Calculated properties

| Crystal | System | Theory | Remark | Highest harmonic wavenumber of H [cm-1] | Bader charge of H [e] |
|---|---|---|---|---|---|
| H at an interstitial site in amorphous In-Zn oxide (In:Zn = 5:1 at. ratio) | In–H–In bridge in charge state -1, bonds of 1.87 and 2.00 Å, min. H···O separation 2.69 Å | DFT (r2SCAN) | a learned potential made the glass; this method's wavenumbers just missed their lab check | 1360 | -0.45 |